DFT results

When a neutral Y atom interacting with a neutral Tl atom in vacuum (lowest electronic state found, relative to the separated-atom limit) is calculated with scalar-relativistic LDA (remark: not checked against measurements; lacks spin-orbit coupling, which matters here), the interaction energy (1.8 Å apart) is 10.90 eV, the interaction energy (2 Å apart) is 4.250 eV, the interaction energy (2.2 Å apart) is 0.982 eV, the interaction energy (2.4 Å apart) is -0.783 eV and the interaction energy (2.6 Å apart) is -1.608 eV.
We ran HSE06 on r2SCAN geometries on hexagonal aluminum nitride (AlN) (space group P6₃mc, hexagonal) (B4 structure, fully relaxed (pure) shear in the (112̄0)[0001] system) (remark: the same calculation in r2SCAN missed its lab check; in r2SCAN an instability sets in before the peak) and found that its ideal shear strength (estimated at r2SCAN's peak strain) is 28.0 GPa.
We ran ωB97M-V//ωB97X-D3(BJ) on gaseous Zr(MeCp)2(OMe) (name: methoxobis(methylcyclopentadienyl)zirconium) (remark: not checked against measurements) and found that its vertical ionization energy is 5.48 eV and its adiabatic ionization energy is 5.41 eV.
When a Ga atom (bonded to 4 O; 2.47 Å from the defect) at interstitial H (charge -1; as a hydroxyl; nearest metals Ga at 2.5 Å, Zn at 2.5 Å, Ga at 2.9 Å, Zn at 2.9 Å and Zn at 3.2 Å) in low-density amorphous InGaZnO₄ (4.75 g/cm³) is calculated with r²SCAN (remark: such values missed their lab check; a learned potential made the glass; metals trap two of the electrons, and in HSE06 such forms are almost never as stable as charge +1; includes a lasting rearrangement of the glass), the quadrupole coupling C_Q of ⁷¹Ga is 18.3 MHz and the field-gradient asymmetry η is 0.41.
When Mg in place of Al at the 180° domain wall on (10-10) in wurtzite AlN (the zigzag inversion boundary IDB*, at +4% biaxial strain across the polar axis, charge -1, one defect per 94 Å² of wall) is calculated with r2SCAN+rVV10 (remark: not checked against measurements; uncorrected for its images' field, which can attract the wall), the binding energy to the wall (positive if they attract) is 0.137 eV and the size of its energy difference between the two domains is 0.000 eV.
When an H on metal at interstitial H (charge -1) in amorphous In-Ga-Zn-O (In:Ga:Zn = 2:2:1) is calculated with LAK on r2SCAN geometries (remark: such values missed their lab check, which had only other elements; a learned potential made the glass; some sites aren't minima in HSE06; some sites include a lasting rearrangement of the glass; most sites probably have a lower form), the size of the quadrupole coupling C_Q of ²H (mean over the 4 sites where it's bonded to 1 In) is 0.060 MHz, the size of the quadrupole coupling C_Q of ²H (mean over the 8 sites where it's bonded to 2 In) is 0.058 MHz, the size of the quadrupole coupling C_Q of ²H (mean over the 4 sites where it's bonded to 1 In and 1 Ga) is 0.058 MHz and the size of the quadrupole coupling C_Q of ²H (mean over the 5 sites where it's bonded to 1 In and 1 Zn) is 0.061 MHz.
When an O atom (neighbours Ga at 1.86 Å (which has 5 O), Zn at 1.91 Å (4 O), In at 2.06 Å (5 O); 2.53 Å from the defect) at an O vacancy (charge +2; the missing O was bonded to 1 In and 2 Ga; nearest metals In at 1.8 Å, Ga at 1.9 Å, Ga at 2.2 Å, Ga at 3.5 Å and Zn at 3.7 Å) in amorphous In-Ga-Zn-O (In:Ga:Zn = 1:2:1) is calculated with HSE06 on r2SCAN geometries (remark: such values missed their lab check; a learned potential made the glass; includes a lasting rearrangement of the glass), the quadrupole coupling C_Q of ¹⁷O is 5.61 MHz and the field-gradient asymmetry η is 0.51.
When the gas-phase dissociation SnMe3(GeH3) → SnMe3 + GeH3 is calculated with B2GP-PLYP-D3(BJ)//ωB97X-D3(BJ) (remark: not checked against measurements), the bond dissociation energy at 0 K is 2.87 eV.